According to DFT (r2SCAN), (111) cleavage through a layer of substitutional Ru on Cu sites in copper (space group Fm-3m, No. 225) (Γ_Ru = 18.09 nm⁻² (1 per primitive 2D cell), cell charge q = 0, cleavage between atomic planes spaced by 2.06 Å, pre-cleavage state with Ru in the host) has a Bader charge on Ru of -0.08 e, a nearest-neighbor Ru-Ru distance of 2.527 Å and an out-of-plane expansion at the sheet of 0.29 Å.

According to DFT (r2SCAN), the ruthenium interstitial in Ta4N5 (space group I4/m, No. 87) has a Bader charge on Ru of 0.87 e, an atomic magnetic moment of ruthenium of 0 μ_B, an Ω_rel of 5.6 Å³ and a shortest ruthenium-nitrogen distance of 2.18 Å.

According to DFT (r2SCAN), an extra Ru atom in amorphous Ge2As3Se5 (charge +1, mean over cells' lowest sites) (remark: a learned potential made the glass; the guest binds to a flaw of the glass in some cells) has a Bader charge of Ru of 0.17 e and a total magnetisation of 1 μ_B.

According to r2SCAN on r2SCAN+rVV10 geometries, a surface Ru atom (bonded to 3 H and 9 Ru, and to Si of the adsorbate; 0.3 Å above the adsorbate-free surface's top heavy atom; one of 2 alike) beside reacted SiH2(NHtBu)2 (turned into C8H23N2Si (with H from the slab, on Ru)) on Ru(0001) surface with a monolayer of hydrogen adsorbed at fcc hollow sites (surface concentration Γ = 0.63 nm⁻²) (remark: other products may be lower) has an atoms-in-molecules (AIM) charge on Ru in the ground state of -0.03 e and a Bader charge of Ru with the core hole (hole charge included) of -0.31 e.

At the r2SCAN on r2SCAN+rVV10 geometries level, a Ru atom (bonded to 3 Ti of the surface) of reacted RuO4 (split into Ru (on Ti) and 4 × O (on Ti)) on bare TiN(111), ending in Ti (surface concentration Γ = 1.08 nm⁻²) (remark: other products may be lower) shows an atoms-in-molecules (AIM) charge on Ru in the ground state of -1.08 e, a Bader charge of Ru with the core hole (hole charge included) of -1.09 e and a Bader electron gain ΔN of the adsorbate in response to core ionization (overestimates the transferred charge) of 1.02.

At the r2SCAN on r2SCAN+rVV10 geometries level, a Ru atom (bonded to 10 C) of intact adsorbed Ru(EtCp)2 on fluorinated m-HfO2(001) with 7.6 bridging F/nm² (surface concentration Γ = 0.95 nm⁻²) (remark: one of several forms of this termination; the surface is metastable, as it has a lower form) shows an atoms-in-molecules (AIM) charge on Ru in the ground state of 0.60 e, a Bader charge of Ru with the core hole (hole charge included) of 0.37 e and a Bader electron gain ΔN of the adsorbate in response to core ionization (overestimates the transferred charge) of 0.08.